thallium phosphide (space group No. 216), (210) slab
functional: r²SCAN
surface energy: 0.44 J m⁻²

CaMg14NiO16 (space group Pmmm)
functional: r2SCAN+U
net magnetic moment μ: 0.00 μB/atom

InZnAsTe (space group No. 24)
functional: r²SCAN
modulus of rigidity: 26 GPa
Young modulus: 67 GPa

Bi2InO4F (space group C2/m)
functional: a calculation of effective masses (r2SCAN on HSE06's structure, without spin-orbit coupling)
splitting between the spin-up and spin-down conduction band minima: 0.00 eV
energy of the next band above the CBM at the same k-point, relative to the CBM: 1.09 eV
minimum splitting between the top two valence bands near the VBM: 0.38 eV
minimum eigenvalue of the hole effective-mass tensor: 1.18 m₀
highest hole effective mass in any crystal direction: 6.87 m₀
depth of the highest opposite-spin valence state below the valence band maximum: 0.00 eV

ZrBa2S4 (space group No. 138)
functional: r2SCAN+rVV10
net magnetic moment μ: 0.00 μB/atom

InNa5S4 (space group No. 11)
functional: AMSET without the carriers' screening of phonons (r2SCAN's bands fitted to HSE06's, with spin-orbit coupling)
μe (AMSET, 600 K): 16 cm²/(V s)
maximum n-type power factor at 600 K (AMSET): 1.7 μW/(cm K²)
AMSET-predicted Seebeck coefficient α at 600 K for 10¹⁹ cm⁻³ electron doping: -235 μV K⁻¹
peak dimensionless figure of merit for electron carriers at 600 K with an assumed phonon thermal conductivity κph: 0.09
μe (AMSET, 600 K, second-best axis): 17 cm²/(V s)
electron POP scattering rate at 600 K (undoped crystal): 329.9 per ps

TiSn2O6 (space group P42/mnm)
functional: r2SCAN+rVV10
E_form: -2.40 eV atom⁻¹

zinc-blende cadmium sulfide
functional: r2SCAN's bands fitted to HSE06's (with spin-orbit coupling)
Eg used (HSE06+SOC): 2.08 eV